DFT results

Calculations on Mo1 Si2 in I4/mmm (C11b structure, uniaxial tension along [110], all other stress components relaxed) with r2SCAN (remark: not checked against measurements; in r2SCAN an instability sets in before the peak) yield an engineering strain corresponding to the ideal tensile strength of 22.5 %.
With PBEsol, we obtain for NiAl in Pm-3m (in tension along [111], other stresses relaxed) (remark: not checked against measurements; in r2SCAN an instability sets in before the peak) an engineering strain corresponding to the ideal tensile strength of 25 %.
With RPBE, we obtain for Ir1 O2 in P4_2/mnm (rutile-type structure, in tension along [100], other stresses relaxed) (remark: not checked against measurements) an engineering strain corresponding to the ideal tensile strength of 27.5 %.
With PBEsol, we obtain for Al1 N1 in P6_3mc (WZ, [0001] tension, other σij = 0) (remark: not checked against measurements) an engineering strain corresponding to the ideal tensile strength of 16.4 %.